First-principles data

Calculations on Ga<sub>5</sub>ZnAg<sub>4</sub> (space group C2/m, #12) with r2SCAN meta-GGA yield a 44 component of the elastic stiffness tensor in Voigt notation of 37.9 GPa, a 55 component of the elastic stiffness tensor in Voigt notation of 20.1 GPa, a 66 component of the elastic stiffness tensor in Voigt notation of 33.5 GPa, a 15 component of the elastic stiffness tensor in Voigt notation of -1.4 GPa, a 25 component of the elastic stiffness tensor in Voigt notation of -1.3 GPa and a 35 component of the elastic stiffness tensor in Voigt notation of 1.5 GPa.
With r2SCAN meta-GGA, we obtain for Ca2Pt2Si3 (space group Cmcm) a DOS(E<sub>F</sub>) (with SOC) of 0.26 per eV per atom and an E<sub>coh</sub> (SOC) of 4.90 eV per atom.
With r²SCAN+rVV10, we obtain for HfGeS<sub>3</sub> (space group Pnma, #62) an energy separation between the two highest valence bands of 0.00 eV.
Calculations on CrNbB<sub>2</sub> (space group Amm2, #38) with r2SCAN meta-GGA yield an imaginary part of the interband dielectric function at 3 eV of 17 and an imaginary part of the interband dielectric function at 5 eV of 14.
Calculations on PtPdBaGe<sub>2</sub> (space group I-4m2, #119) with r2SCAN meta-GGA yield an average QTAIM charge of Ba of 1.35 e, an average QTAIM charge of Pd of -0.49 e, an average QTAIM charge of Pt of -0.94 e and an average QTAIM charge of Ge of 0.04 e.
Calculations on PtMnNi<sub>2</sub>O<sub>8</sub> (space group P2/m, #10) with r²SCAN+U yield a magnetic moment at the Ni site of 1.01 Bohr magnetons, a magnetic moment at the Mn site of 2.73 Bohr magnetons and a magnetic moment at the Pt site of -0.32 Bohr magnetons.
With HSE06 hybrid DFT, we obtain for Np<sub>3</sub>PN<sub>6</sub> (space group Cmc2<sub>1</sub>, #36) a theoretical energy gap of 1.32 eV.
Calculations on Zr3CoSi3 (space group C2/m) with r2SCAN meta-GGA yield a Drude plasma energy ħΩ_p of 1.62 eV, an rms band velocity at the Fermi level of 2.23 ×10⁵ m/s, a product of resistivity and mean free path of 44.9 ×10⁻¹⁶ Ω m², a ħω_p,min of 1.51 eV, a maximum plasma frequency of 1.71 eV and a resistivity–mean free path product along the best axis of 42.3 ×10⁻¹⁶ Ω m².
With r2SCAN meta-GGA, we obtain for Ni2RhPt8 (space group C2/m) a volume per atom of 14.5 Å³/atom.
With r2SCAN meta-GGA, we obtain for AlLi<sub>2</sub>NaH<sub>6</sub> (space group R3, #146) an electron band mass of 0.52 m_e.
With r²SCAN+rVV10, we obtain for AgLaBaTeS<sub>2</sub> (space group Cmcm, #63) an energy separation between the two highest valence bands of 0.14 eV.
With r2SCAN meta-GGA, we obtain for Ba2AgGa (space group P21/m) a reflectivity at 450 nm of 40 %, a reflectivity at 550 nm of 49 %, a reflectivity at 633 nm of 56 % and a reflectivity at 650 nm of 56 %.